DFT results

| formula | case | functional | remark | result |
|---|---|---|---|---|
| Mo replacing Al near the interface of amorphous Al2O3 on a single MoS2 layer | 2.0 Å into the amorphous Al2O3 from interface 1, at a site bonded to 4 O | HSE06+D3(BJ) | one site in one model; the glass itself may hold the carrier; includes a wider rearrangement of the stack; the defect moves or rebonds away from this site; not converged with the cell's size; an unsure charge correction; this method missed its lab check | defect level (+3/+2) above the valence band edge of monolayer MoS2 0.40 eV; thermodynamic (+3/+2) charge-state transition level below the CB minimum of single-layer MoS2 1.72 eV; (+3/+2) charge transition level above the a-Al2O3 VBM 1.03 eV; EC − Et (+3/+2, a-Al2O3) 4.41 eV |
| S replacing O near the interface of amorphous HfO2 on a single MoS2 layer | 5.5 Å into the amorphous HfO2 from interface 2, at a site bonded to 3 Hf | r2SCAN+rVV10 | one site in one model; not converged with the cell's size; its depth differs with its charge; the same calculation in HSE06 missed its lab check | defect level (+4/+2) above the valence band edge of monolayer MoS2 0.79 eV; defect level (+2/0) above the valence band edge of monolayer MoS2 1.40 eV |